First-principles data

* amorphous SiO2 with 4.1 OH per nm², C atom (in a molecule with no bond to the surface; bonded to 2 H, N and C) of intact adsorbed BuNH2, coverage 0.69 per nm²: r²SCAN ΔSCF on r²SCAN+rVV10 geometries (remark: not checked against measurements; one small patch, and a learned potential made the glass; the surface is metastable, as it has a lower form) core-level C 1s binding-energy shift (relative to C bonded to 2 H, N and C in gaseous BuNH2) 0.10 eV, initial-state part of the C 1s shift (relative to C bonded to 2 H, N and C in gaseous BuNH2) 0.79 eV, final-state (screening) part of the C 1s shift (relative to C bonded to 2 H, N and C in gaseous BuNH2) -0.69 eV